crystal	symmetry	case	functional	result
orthorhombic Nb6MoRu	Cmmm	-	r2SCAN meta-GGA	crystal density 9.184 g/cm³; average nearest-neighbor distance 2.791 Å
monoclinic Ag2HgSiSe2Te2	Cm	Cm chemical order, 50% hetero-pairs	r2SCAN meta-GGA	crystal density 6.215 g/cm³; average nearest-neighbor distance 2.500 Å; unit-cell parameter a 12.26 Å; cell length b 8.659 Å; c-axis lattice parameter 8.633 Å; β (conventional cell) 90.02 degrees